Simulation summary

[ωB97M-V/SMD//B3LYP-D4] second transition state in the aqueous cleavage of the Si-Si bond of Si(OH)F2-SiH3 (a cluster model of silicon) by HF, 3 further explicit waters, etchant at 1 mol/L, associative path; at this point: Si-Si breaks: WBI(Si–Si_leaving) = 0.21, IAO partial charge of the central Si = 2.04 e, IAO charge on the leaving Si = -0.23 e
[HSE06 ΔSCF] amorphous ZrO₂ film on amorphous Al₂O₃, Al atom (bonded to 5 O at 1.78 to 1.97 Å; 1.7 Å from the defect's centre; 3.0 Å into the amorphous Al2O3 from the interface) at an O vacancy (charge +2; 3.1 Å into the amorphous Al2O3 from the interface) in a stack (remark: atoms' shifts narrowly missed their lab check; one small model of the interface; includes a wider rearrangement of the stack; atoms move off their sites; the defect has rebonded away from its first site; the frozen core made Al's shifts 12% off in test molecules): Al 2p binding energy shift with respect to the same atom without the defect = 1.12 eV
[harmonic transition-state theory on rev-vdW-DF2] reaction C₂H₂* + O* → CHC* + OH* on the Pt(111) surface (remark: this method missed its lab check on barriers): 200 °C forward rate constant per site at unit coverages, log10(k/s⁻¹) = -0.9, 300 °C forward rate constant per site at unit coverages, log10(k/s⁻¹) = 1.6, 400 °C forward rate constant per site at unit coverages, log10(k/s⁻¹) = 3.4, log10 of the backward rate constant in site⁻¹ s⁻¹ at 300 °C and unit coverages = 6.6
[rev-vdW-DF2] loss of one H atom from adsorbed HN(CH₃)₂ to the Mo(110) surface, leaving N(CH₃)₂* and H*: TS N···H distance (bond cleavage) = 1.37 angstrom, ν_imag of the transition state (magnitude, slab frozen) = 1252 cm^-1, Bader charge on the adsorbate in the transition state (net) = -0.35 e, ZPE difference between transition state and initial state = -0.22 eV
[optB88-vdW//rev-vdW-DF2] the reaction RhCl(PF3)* → Rh(PF3)* + Cl* on Rh(211) (remark: this method puts whole depositions too far uphill): ΔE_r (each adsorbed species calculated separately) = -0.18 eV
[ωB97M-V//ωB97X-D3(BJ)] the gas-phase dissociation InMe2(vinyl)⁺ → InMe2 + C2H3⁺ (remark: not checked against measurements): ΔE_diss(0 K) = 3.40 eV
[ωB97M-V//r2SCAN+rVV10] adsorbate-free AlN(101̄0), reaction Ga (adatom) + Al (top layer) → Ga (top layer) + Al (adatom) (an adatom's exchange into the top layer), 1.23 nm² cell (remark: not checked against measurements): activation barrier = 2.72 eV, reverse barrier = 0.84 eV
[transition-state theory on r2SCAN+rVV10] silicon (100)-(2×1) with a single fluorine on each dimer atom, etch step (*Si)2(*SiF)SiF + HF(g) → (*Si)(*SiF)SiF2 + *SiH (HF breaking the Si-Si back bond), 1.18 nm² cell (remark: this method missed its lab check on barriers): log10 of the pseudo-first-order rate constant in s⁻¹ per free site, from the gas at 1 Torr and 25 °C = -15.0, log10 of the pseudo-first-order rate constant in s⁻¹ per free site, from the gas at 1 Torr and 250 °C = -7.3, log10 of the pseudo-first-order rate constant in s⁻¹ per free site, from the gas at 1 Torr and 600 °C = -3.1, lg(k/s⁻¹) at 25 °C, reactant already adsorbed = -12.1, lg(k/s⁻¹) at 250 °C, reactant already adsorbed = -1.7, lg(k/s⁻¹) at 600 °C, reactant already adsorbed = 3.8
[a collision-limit estimate on CCSD(T)//PBE0-D3(BJ) with Lindemann falloff] gas-phase reaction SiH3OCH(CH3)2 → SiH2OCH(CH3)2 + H (remark: not checked against measurements): log10 of the upper limit to the rate constant in s⁻¹ at 300 °C in 100 Pa of N₂ = -18.4
[PBEsol ΔSCF on r2SCAN+rVV10 geometries] α-cristobalite SiO₂(101) surface with 4.9 single silanol groups per nm², O atom (in Cl4HMoO; bonded to H and Mo; donating an H bond to O) of the adsorbed product of the step O-H* + MoOCl4 → O-MoCl4(OH)*, coverage 0.61 per nm² (remark: not checked against measurements; the product may have lower forms): ΔBE(O 1s) vs. O bonded to Mo in MoOCl₄(g) = -1.43 eV
[PBEsol] w-ZnO:Ca with Ca at 8.33% of cation sites, (0001) film at -2% biaxial strain, one quasi-random Zn44Ca4O48 cell (remark: not checked against measurements): ε_⊥^S (static, E ⊥ c) = 9.30, static dielectric constant along c at fixed strain = 10.15
[r2SCAN+rVV10] isolated slab with 5 metal-atom layers built from bulk ferroelectric Pca21 HfO₂ in the (111) orientation, polar axis c, with 2 H2O taken up on each face and 1 × (H⁺ taken off on the positive face and H⁺ added on the negative face) per 45 Å² cell (remark: not checked against measurements; sensitive to the arrangement of H): electron potential energy in vacuum outside the positive polar surface minus that outside the negative one = -0.33 eV, ΔIP vs. bare film (bulk VBM reference, mean of both surfaces) = -1.06 eV
[r2SCAN-D4//ωB97X-D3(BJ)] the gas-phase dissociative electron attachment e⁻ + SnMe3(OMe) → SnMe2(OMe)⁻ + CH3 (remark: not checked against measurements): reaction threshold energy from thermochemistry at 0 K = 0.77 eV
[HSE06 on r2SCAN geometries] amorphous InGaZnO₄ quenched at 3 K/ps, O atom (bonded to 1 Ga and 2 Zn; 2.53 Å from the defect) at an O vacancy (charge +2; the missing O was bonded to 1 In and 2 Ga; nearest metals Ga at 2.4 Å, Zn at 2.7 Å, Ga at 2.7 Å, In at 2.8 Å and Zn at 2.8 Å) (remark: such values missed their lab check; a learned potential made the glass): ¹⁷O C_Q = 4.74 MHz
[ωB97M-V/SMD//B3LYP-D4] second transition state in the aqueous cleavage of the Sn-O bond of Sn(CH3)(OH)2-OSn(OH)2CH3 (a cluster model of a tin-oxo resist) by F⁻, 3 further explicit waters, etchant at 1 mol/L, a path on which the metal first binds the new group; at this point: Sn-O breaks: Wiberg bond order (WBO) of the tin–oxygen bond to the leaving group = 0.06, IAO partial charge of the central Sn = 1.85 e, IAO charge on the leaving O = -0.94 e
[CCSD(T)//ωB97X-D3(BJ)] the gas-phase dissociative ionization e⁻ + MoO2ClI → MoO2I⁺ + Cl + 2 e⁻ (remark: not checked against measurements; some of this molecule's thresholds have a large triples correction): reaction threshold energy from thermochemistry at 0 K = 13.11 eV
[r²SCAN] Ni diffusion along the Σ9 (221)[1-10] symmetric tilt grain boundary in fcc Cu (remark: this method missed its lab check): Q ∥ [11̄0] (incl. any defect formation) = 1.16 eV, Q ∥ [114̄] (incl. any defect formation) = 1.16 eV, change in diffusion activation energy from bulk to boundary (direction of lowest activation energy) = -1.12 eV, activation energy of the triple product sδD_gb minus that of bulk diffusion (easiest direction) = -1.13 eV
[PBE0-D3(BJ)//ωB97X-D3(BJ)] WCl₃ + O⁺ + 2e⁻ channel in the electron ionization of gas-phase WOCl₃ (remark: not checked against measurements): reaction threshold energy from thermochemistry at 0 K = 20.66 eV
[r²SCAN] interfacial Mn in the Cu(111)/Si₃N₄(0001) coincidence interface (beta polymorph of Si₃N₄), substituting on the most compressed Cu site, one solute atom per 0.50 nm², matched at 9:1 surface cells, rotated by 0°, Si3N4 strained by -0.3% and -0.3% (remark: not checked against measurements; an idealized interface, with no sites tried inside the Si3N4): impurity segregation energy with respect to the substitutional position in bulk Cu (negative = attractive) = 0.07 eV
[RPBE] Al2Ti (Cmmm), with the a axis shorter than b (remark: not checked against measurements): (ħω_p,a)² = 14.3 eV², squared Drude plasma frequency (ħω_p)² along b = 10.3 eV², (ħω_p,c)² = 8.22 eV²
[BEEF-vdW on rescaled rev-vdW-DF2 geometries] Ag in place of one Ni atom in the top plane of the Ni-terminated δ-Ni2Si(100) surface, axes b < a < c (remark: the same calculation in rev-vdW-DF2 missed its lab check on pure metals): segregation energy E_seg with respect to the same type of site at a depth of 4.4 Å (negative if this site is favoured) = -1.45 eV
[ωB97X-D3(BJ)] transition state for gas-phase oxidative addition of CH₃OH to Ru(CO)₄ to give RuH(CH₃O)(CO)₄, singlet path: r_O–H (breaking bond) = 1.41 angstrom, order of the breaking oxygen-hydrogen bond from Mayer analysis = 0.27, interatomic distance R(Ru-O) of the incipient bond = 2.13 angstrom, MBO of the forming Ru–O bond = 0.44, interatomic distance R(Ru-H) of the incipient bond = 1.67 angstrom, MBO of the forming Ru–H bond = 0.60
[HSE06] a-In-Zn-O (In:Zn = 1:5) containing an H_i defect, 150-atom sample no. 5 (remark: a learned potential made the glass; not checked against measurements; the RPA puts such levels lower in energy): position of the (+1/-1) defect level below the bottom of the conduction band (energetically most favourable site for each charge, hydride centres only at -1) = -0.89 eV
[HSE06 on r2SCAN geometries] amorphous In-Ga-Zn oxide (In:Ga:Zn = 1:3:6), Zn atom (bonded to 5 O; 3.91 Å from the defect) at an O vacancy holding one H (charge -1; as H on metal; the missing O was bonded to 2 Ga and 2 Zn; nearest metals Ga at 1.3 Å, Zn at 1.8 Å, Zn at 2.0 Å, Zn at 3.1 Å and Ga at 3.6 Å) (remark: such values missed their lab check; a learned potential made the glass; metals trap two of the electrons, and in HSE06 such forms are almost never as stable as charge +1; includes a lasting rearrangement of the glass): ⁶⁷Zn quadrupolar coupling constant C_Q = 17.4 MHz
[transition-state theory on rev-vdW-DF2//r2SCAN+rVV10] bare WC(0001), ending in W, reaction H2 → H* + H*, 0.88 nm² cell, gas at 10 Pa (remark: r2SCAN+rVV10 missed its lab check on barriers): Arrhenius activation energy of the surface reaction starting from the adsorbed state at 250 °C = 0.12 eV, log10(k/s⁻¹) from the adsorbed state at 250 °C = 11.5, lg(k_rev/s⁻¹), T = 250 °C = -2.1, log10 of the reactive sticking probability at 250 °C = -0.1
[scalar-relativistic Hartree-Fock] Mg + Ir system (two neutral atoms in free space), lowest electronic state found, spin-unrestricted (remark: unlike r2SCAN's): 2M_S at R = 0.7 Å = 5, 2M_S at R = 1.5 Å = 3, 2M_S at R = 1.6 Å = 3, 2M_S at R = 1.8 Å = 3, 2M_S at R = 2 Å = 3
[r2SCAN + Boltzmann transport with a constant mean free path] Ir₃MgSi₇ (R3̄c), r2SCAN structure (remark: this method missed its lab check): Hall carrier density at 295 K from the absolute value of the average Hall coefficient = 0.837 ×10²² cm⁻³, Hall mobility at 295 K divided by the mean free path in nm = 2.76 cm² V⁻¹ s⁻¹
[a collision-limit estimate on PBE0-D3(BJ)] gas-phase reaction BiMe2(NCO) → BiMe2 + NCO (remark: not checked against measurements): log10 of an upper bound on the high-pressure rate constant in s⁻¹ at 200 °C = -16.1, log10 of an upper bound on the high-pressure rate constant in s⁻¹ at 300 °C = -10.2, log10 of an upper bound on the high-pressure rate constant in s⁻¹ at 400 °C = -6.0
[transition-state theory on ωB97M-V//r2SCAN+rVV10] hydroxylated ZrO₂(1̄11) in the monoclinic phase, with 4.5 bridging OH/nm², reaction C5H7O2* + H2 → Hacac + H* at a full inhibitor layer of acetylacetone (enol) (bound by Hacac + OH* → C5H7O2* + H2O; 3.0 per nm²), 1.33 nm² cell, gas at 10 Pa (remark: r2SCAN+rVV10 missed its lab check on layers' densities and losses; the loss may only thin the layer): log10(r_net / s⁻¹) per site at 150 °C, competing reactions neglected = -26.0, log10(r_net / s⁻¹) per site at 250 °C, competing reactions neglected = -19.7, log10(r_net / s⁻¹) per site at 350 °C, competing reactions neglected = -15.8, log10(r_net / s⁻¹) per site at 450 °C, competing reactions neglected = -13.2
[optB86b-vdW] 5-layer stack of GaS in AbbA CaaC AbbA CaaC AbbA stacking, sites lettered from the bottom, anions in capitals (remark: not checked against measurements): in-plane lattice constant held at the single-layer value = 3.592 angstrom, areal binding energy per interlayer interface = 19.28 meV/Å^2, out-of-plane potential difference (top minus bottom, in vacuum) = 0.0 mV, 2D electric polarization along the upward surface normal = 0.000 pC/m
[PW6B95-D3(BJ)//ωB97X-D3(BJ)] initial complex of MoF₆ with AlH(CH₃)₂ on the gas-phase ligand-exchange pathway to MoHF₅ + Al(CH₃)₂F, singlet (remark: not checked against measurements): enthalpy at 298 K with respect to the infinitely separated reactants = -23.3 kJ/mol
[HSE06] O-deficient site (V_O) with added F close to the a-Al₂O₃/a-InGaZn₄O₇ interface, 0.4 Å into the amorphous Al2O3 from interface 2 (remark: one site in one model; shallow levels aren't counted): q for E_VBM ≤ E_F ≤ E_CBM in a-InGaZn₄O₇ = 1 e